Simulation summary

an atomic H adsorbate on the Si termination of TaSi<sub>2</sub>(10-12) after preadsorption of N to an areal density of 7.9 atoms/nm² (1.53 nm² cell) was studied in optB88-vdW//rev-vdW-DF2 (remark: the same calculation in rev-vdW-DF2 missed its lab check on clean surfaces; the surface itself rearranges; the search may have missed a lower arrangement of the layer; may include a further rebuilding of the surface), where its formation energy (against H2(g)) equals -1.14 eV and its change in adsorption energy from the clean surface (positive if weaker) equals -0.81 eV.
Hf(HN(CH3)2)(N(CH3)2)(NH2)Cp adsorbed on Hf/N-terminated HfN(100) was studied in RPBE//rev-vdW-DF2 (remark: the same calculation in rev-vdW-DF2 missed its lab check; some starts fell apart, so it may be short-lived), where its formation energy (against Hf(s), CH4(g), NH3(g) and H2(g)) equals 9.19 eV.
Within RPBE//rev-vdW-DF2, HCOO on PF<sub>3</sub>-precovered Rh(111) (3.0 PF<sub>3</sub>/nm²) (1.01 nm² cell) (remark: the same calculation in rev-vdW-DF2 missed its lab check on clean surfaces) is found to have a formation energy (against H2O(g), CH4(g) and H2(g)) of 2.09 eV and a change in adsorption energy from the clean surface (positive if weaker) of 0.08 eV.
carbon interstitial near the interface of nitrided SiO<sub>2</sub> on polar 4H-SiC surfaces (1.2 Å into the amorphous SiO2 from interface 1, the Si face, (0001), of 4H-SiC against nitrided SiO2, bonded to 1 C + 1 H at charge +2, bonded to 1 C + 1 H + 2 Si at charge -2, Fermi level at the VBM of 4H-SiC, against graphite) was studied in r2SCAN (remark: one site in one model; the defect moves or rebonds away from this site; not converged with the cell's size; not checked against measurements), where its formation energy (charge +2) equals -0.29 eV.
Within RPBE//rev-vdW-DF2, CH2CH2I adsorbed on Ru(0001) precovered with 4.9 C2H5 per nm² (1.02 nm² cell) (remark: the same calculation in rev-vdW-DF2 missed its lab check on clean surfaces; an adsorbed state may be short-lived; the layer has a lower arrangement that the search missed; the search may have missed a lower arrangement of the layer) is found to have a formation energy (against CH4(g), HI(g) and H2(g)) of 3.36 eV.
Within HSE06, a Ga vacancy near the HfO<sub>2</sub>/GaN(0001) interface (1.6 Å into the GaN from interface 2, the N face, (000-1), of GaN against HfO2, at a site bonded to 4 N, Fermi level at the VBM of GaN, against α-Ga) (remark: one site in one model; includes a wider rearrangement of the stack; not converged with the cell's size; a hybrid's energy for a metal is a doubtful reference; not checked against measurements) is found to have a formation energy (charge -3) of 10.81 eV.
interstitial O near the interface of HfO2/SiO2 on Si(110) (4.0 Å into the amorphous HfO2 from interface 3, the second interface of SiO2 with HfO2, bonded to 2 Hf + 1 O at charge 0, bonded to 3 Hf at charge -2, Fermi level at the VBM of Si, against O2 molecules) was studied in HISS (remark: one site in one model; not checked against measurements), where its formation energy (charge 0) equals 0.52 eV.
Within HISS, interstitial F in amorphous Ga-Zn oxide (Ga:Zn = 5:1) (at a site where it rests at charge -1 as a fluoride ion, with F bonded to Ga at 1.96 Å, Zn at 2.23 Å, Fermi level at the conduction band minimum, against ½F2) (remark: a learned potential made the glass; not checked against measurements; one site in one model) is found to have a formation energy (charge -1) of -4.27 eV.
Within HISS, interstitial O near the interface of SiO2 on Si0.5Ge0.5(001) strained to Si (0.8 Å into the Si0.5Ge0.5 from interface 2, bonded to 2 Si at charge 0, bonded to 2 Si at charge -2, Fermi level at the VBM of Si0.5Ge0.5, against O2 molecules) (remark: one site in one model; the defect moves or rebonds away from this site; not converged with the cell's size; not checked against measurements) is found to have a formation energy (charge 0) of -4.38 eV.
Within r2SCAN, Ge_Si point defect close to the interface of amorphous SiO<sub>2</sub> on amorphous InGaZnO<sub>4</sub> (0.2 Å into the amorphous SiO2 from interface 2, at a site bonded to 4 O, Fermi level at the VBM of amorphous InGaZnO4, against Ge and Si) (remark: one site in one model; not checked against measurements) is found to have a formation energy (charge 0) of 3.60 eV.
O-vacancy defect in an a-In-Hf-O film composition of In:Hf = 5:1 (atomic) (mean over sites, Fermi level at the conduction band minimum, against ½O2) was studied in HSE06 (relaxed in HSE06) (remark: a learned potential made the glass; not checked against measurements; some of its traps are shallow in r2SCAN, and may ionise in a larger cell), where its formation energy (charge 0) equals 3.42 eV.
SiCl2SiCl3 adsorbed on Si-terminated tetragonal WSi2(112) precovered with 4.8 N per nm² (1.24 nm² cell) was studied in optB88-vdW//rev-vdW-DF2 (remark: the same calculation in rev-vdW-DF2 missed its lab check on clean surfaces; the surface itself rearranges; the layer rearranges into a lower form than its reference), where its formation energy (against HCl(g), SiH4(g) and H2(g)) equals -5.50 eV.